{"compound": "MgPdPtZn", "space_group": "I-4m2", "method": "r2SCAN", "optical dielectric constant (real part, 633 nm)": -8.8, "imaginary relative permittivity (2nk) at 633 nm": 14}
{"compound": "ScPdPt2", "space_group": "P4/mmm", "method": "r2SCAN", "optical dielectric constant (real part, 633 nm)": 24, "imaginary relative permittivity (2nk) at 633 nm": 30}
{"compound": "Sr2AgO3", "space_group": "Immm", "method": "r2SCAN", "optical dielectric constant (real part, 633 nm)": 3.5, "imaginary relative permittivity (2nk) at 633 nm": 0.13}
{"compound": "Zr4RhPt", "space_group": "I422", "method": "r2SCAN", "optical dielectric constant (real part, 633 nm)": -3.3, "imaginary relative permittivity (2nk) at 633 nm": 24}
{"compound": "Ni9Sn2Sb", "space_group": "P4/mmm", "method": "r2SCAN", "optical dielectric constant (real part, 633 nm)": -13, "imaginary relative permittivity (2nk) at 633 nm": 20}
{"compound": "Hf2Zr2C3", "space_group": "C2/m", "method": "r2SCAN", "optical dielectric constant (real part, 633 nm)": 4.9, "imaginary relative permittivity (2nk) at 633 nm": 13}
{"compound": "La2IrCuSn4", "space_group": "Amm2", "method": "r2SCAN", "optical dielectric constant (real part, 633 nm)": 0.74, "imaginary relative permittivity (2nk) at 633 nm": 18}
{"compound": "Mg2Ir2Si", "space_group": "Immm", "method": "r2SCAN", "optical dielectric constant (real part, 633 nm)": -2.5, "imaginary relative permittivity (2nk) at 633 nm": 9.9}